First-principles data

When Ni2CrAl3O8 (R-3m, rhombohedral) is calculated with DFT (PBEsol), the heat of formation is -2.17 eV per atom.